When C_i in NiPdSi2 [P21/m] is calculated with DFT (PBEsol), the single-atom carbon binding energy in the host is -2.23 eV, the relaxation volume of one C interstitial is 7.6 Å^3 and the change in total cell magnetisation on addition of one carbon atom is 0.00 Bohr magnetons.